DFT results

fluorinated (111) surface of cubic bixbyite In2O3 with 3.4 bridging F atoms per nm², surface In atom (bonded to 4 O and F, and to Cl of the adsorbate; 1.2 Å below the adsorbate-free surface's top heavy atom) beside reacted SiMe3Cl (split into C3H9FSi (with F from the slab, with no bond to the surface) and Cl (on In)), coverage 0.56 per nm² by r²SCAN on r²SCAN+rVV10 geometries (remark: other products may be lower) → atoms-in-molecules (AIM) charge on In in the ground state 1.93 e, Q_Bader of In (final state, incl. core-hole charge) 2.34 e